DFT-PBEsol predicts that the AlCu5Ni2Pt2(100) surface in C2 (8.4 Å film) has a DOS near EF (about ±0.2 eV) of 0.588 states/eV per atom.
N12 gives InNiPdY in F-43m a DOS near EF (about ±0.2 eV) of 0.608 states/eV per atom and an average electron speed at the Fermi level of 5.486 10⁵ m/s.
DFT-HSE06 predicts that the Al4NiPtRu2(110) surface in P4/mmm (8.5 Å film) has a DOS near EF (about ±0.2 eV) of 0.284 states/eV per atom.
r2SCAN+SOC gives the GaMgRu(100) surface in Amm2 (10.5 Å film) a DOS near EF (about ±0.2 eV) of 0.505 states/eV per atom.
r2SCAN+SOC predicts that AuBaPd2 in R-3m has a DOS near EF (about ±0.2 eV) of 0.339 states/eV per atom and an average electron speed at the Fermi level of 8.219 10⁵ m/s.
DFT-HSE06 predicts that the GaRh3(111) surface in Pm-3m (10.9 Å film) has a DOS near EF (about ±0.2 eV) of 0.593 states/eV per atom.
rev-vdW-DF2 predicts that VTe3 in P21/m has a DOS near EF (about ±0.2 eV) of 0.547 states/eV per atom, a spin polarisation in the vicinity of the Fermi level of 28.38 % and a maximum atom-resolved spin moment of 0.619 μB.
r2SCAN+SOC gives the Nb6RhW(100) surface in I4/mmm (6.8 Å film) a DOS near EF (about ±0.2 eV) of 1.024 states/eV per atom.
DFT-HSE06 predicts that the MgTiZn2(110) surface in Fm-3m (6.7 Å film) has a DOS near EF (about ±0.2 eV) of 0.425 states/eV per atom.
r2SCAN+rVV10 predicts that the Cu3Pt3Ti2(10-10) surface in R32 (10.1 Å film) has a DOS near EF (about ±0.2 eV) of 0.586 states/eV per atom.
DFT-PBEsol gives the CHf2Ru6(111) surface in Fm-3m (4.6 Å film) a DOS near EF (about ±0.2 eV) of 1.651 states/eV per atom.
DFT (LDA) gives the MoV(110) surface in Pm-3m (6.4 Å film) a DOS near EF (about ±0.2 eV) of 1.292 states/eV per atom.